{"compound": "CaScZn4", "space_group": "Pmmm", "system": "+1% biaxial strain in the (001) plane", "method": "DFT-r2SCAN", "DOS within ~0.2 eV of E_F [states/eV per atom]": 0.524, "E_strain [meV/atom]": 1.549, "direction-averaged in-plane stress σ_ip (positive for tension) [GPa]": 1.278}
{"compound": "Zr4ZnInN2", "space_group": "P-6m2", "system": "at the lattice parameters of Ti4ZnInN2", "method": "DFT-HSE06", "DOS within ~0.2 eV of E_F [states/eV per atom]": 0.246}
{"compound": "Co2NiGe2", "space_group": "R3m", "system": "at 8 GPa", "method": "HSE12", "DOS within ~0.2 eV of E_F [states/eV per atom]": 0.290}
{"compound": "Al2B3As3Sb2", "space_group": "Imm2", "system": "under an applied pressure of 8 GPa", "method": "optB88-vdW", "remark": "doubtful: the result may owe much to the strain of another method's geometry", "DOS within ~0.2 eV of E_F [states/eV per atom]": 0.183}
{"compound": "YRuCu", "space_group": "Imma", "system": "(001) in-plane biaxial strain of +2%, no out-of-plane cell relaxation", "method": "N12", "DOS within ~0.2 eV of E_F [states/eV per atom]": 0.705}
{"compound": "Ti3GaC", "space_group": "Cmcm", "system": "-2.4% [001] uniaxial strain", "method": "DFT-PBEsol", "DOS within ~0.2 eV of E_F [states/eV per atom]": 0.688, "E_strain [meV/atom]": 7.791, "tension-positive uniaxial stress [GPa]": -7.657}
{"compound": "IrCu4Al3", "space_group": "P3m1", "method": "DFT-r2SCAN", "DOS within ~0.2 eV of E_F [states/eV per atom]": 0.324}
{"compound": "HfZrPdZn", "space_group": "P4mm", "method": "DFT-PBEsol", "DOS within ~0.2 eV of E_F [states/eV per atom]": 0.849, "⟨v_F⟩ [10⁵ m/s]": 3.110, "G_VRH [GPa]": 35.57, "VRH-averaged elastic modulus E [GPa]": 98.07, "stiffness matrix element C11 [GPa]": 162.0, "stiffness matrix element C12 [GPa]": 129.9}